Compound & Symmetry & Theory & E_form [eV atom⁻¹] \\
\hline
trigonal SnHgKF7 & No. 163 & DFT-r2SCAN & -2.46 \\
orthorhombic InScBaSe4 & No. 62 & r²SCAN+rVV10 & -1.67 \\
rhombohedral ThCuON & No. 160 & r²SCAN+rVV10 & -1.87 \\
orthorhombic NaSiCN3 & No. 29 & DFT-r2SCAN & -0.72 \\